Q: What does LDA give for dimolybdenum nitride (I4_1/amd, tetragonal) (+1% uniaxial strain along [001])?
A: The average lateral strain is -0.269 %.

Task: estimate the PBE+D3 result for ordered In0.25Ga0.25Al0.5N (I-4, tetragonal) (at 7.5 GPa).
Answer: calculated band-gap energy 2.33 eV

Q: What does LDA give for ZnScInO4 (R3m, rhombohedral)?
A: The formation energy from the elements is -2.52 eV/atom.

Task: estimate the LDA result for AlInZn2O5 (P6_3/mmc, hexagonal) (+2% biaxial strain in the (0001) plane).
Answer: E(ε) − E(0) 7.377 meV atom⁻¹ and mean in-plane normal stress in the tension-positive convention 5.481 GPa

Q: What does r²SCAN+rVV10 give for 3R graphite (carbon) (+2% biaxial strain in the (0001) plane, other dimensions held)?
A: The E(ε) − E(0) is 26.36 meV atom⁻¹ and the mean in-plane normal stress in the tension-positive convention is 23.43 GPa.

Q: What does r2SCAN give for NaGe5 (P-421m) (-2% uniaxial strain along [110])?
A: The length of lattice vector a is 5.568 Å, the unit cell dimension c is 7.884 Å, the mass density is 5.248 g/cc, the ⟨d_NN⟩ is 2.528 Å, the minimum first-shell distance around Na is 2.702 Å and the maximum first-shell bond length around sodium is 3.285 Å.

Task: estimate the HSE03 result for Ge2BiSb3Te8 (Pm, monoclinic) (+4.5% shear strain between [100] and [010]).
Answer: calculated band-gap energy 0.00 eV

Task: estimate the PBE result for a nanosheet of GeBi2Te4 (+3% biaxial strain in its plane) (remark: doubtful: the gap is so narrow that the bands may be crossed or inverted).
Answer: calculated minimum direct band gap 0.383 eV

Q: What does PBEsol give for SnPbBa2O6 (P4/mmm, tetragonal) (-0.75% biaxial strain in the (001) plane)?
A: The cell volume per atom is 14.8 Å^3/atom.

Task: estimate the PBEsol result for Ag2SeTe (R-3m).
Answer: electronic DOS in a window of about ±0.2 eV centered on the Fermi energy 0.467 states/eV per atom and mean Fermi velocity ⟨v_F⟩ 8.023 10⁵ m/s

Task: estimate the rVV10 result for 1T-ZrTe2 (P-3m1).
Answer: Fermi-level density of states 0.315 states/eV per atom and mean Fermi velocity ⟨v_F⟩ 3.977 10⁵ m/s

Q: What does SevenNet-l3i5 (machine-learned potential) give for Sn8PdNi (C222, orthorhombic)?
A: The Hill-averaged shear modulus G_H is 9.32 GPa, the isotropic Young's modulus in the Voigt–Reuss–Hill (VRH) scheme is 26.42 GPa, the polycrystalline Poisson's ratio ν (Hill average) is 0.417, the longitudinal sound speed in the polycrystalline material is 2.914 km/s, the S-wave velocity of the polycrystalline material is 1.099 km/s and the elastic-constant Debye temperature T_D is 128.7 K.